{"formula": "K3Rh", "sg": "Fm-3m", "xc": "r2SCANh", "calculated band gap [eV]": 0.34}